Calculated properties

At the DFT-PBEsol level, RuCo2NiSi8 [P2/m] (+0.5% biaxial strain in the (001) plane) shows a maximum first-shell Co–neighbour separation r_max of 2.340 Å and a lattice strain Δd/d0 of the (001) planes of -0.493 %.
According to DFT (r2SCAN), CoPt3Si4 (cobalt platinum silicide) [Pm] (under biaxial strain of +1.5% in the (001) plane) has a maximum first-shell Co–neighbour separation r_max of 2.879 Å and a lattice strain Δd/d0 of the (001) planes of -1.260 %.